We ran PBE on Ni₂GeSi (P2₁/m, monoclinic) (-1% (001) biaxial strain) and found that its electronic DOS in a window of about ±0.4 eV centered on the Fermi energy is 0.292 states/eV per atom.

We ran PBE on Ga₂AlBAs₄ (Pm, monoclinic) (uniaxial [100] strain of -0.75%) and found that its electron band mass is 0.20 mₑ.

When InGa₃O₆ (Cm, monoclinic) is calculated with PBE (remark: doubtful), the harmonic mean of the directional hole effective masses is 0.636 mₑ.

We ran PBEsol on LiPt₄PBi₂ (P4/mmm, tetragonal) and found that its density ρ is 10.82 g/cm^3, its average nearest-neighbour interatomic distance is 2.567 Å, its unit cell dimension a is 3.882 Å, its cell parameter along the c axis is 12.59 Å and its average nearest-neighbor distance at the 2-coordinate Pt site is 2.420 Å.